First-principles data

amorphous Ta$_{15.4}$Te$_{15.4}$O$_{69.2}$ | r²SCAN with HSE06's shift (remark: a learned potential made the glass) | computed optical band gap (Tauc) 3.95 eV | refractive index at a wavelength of 633 nm 2.160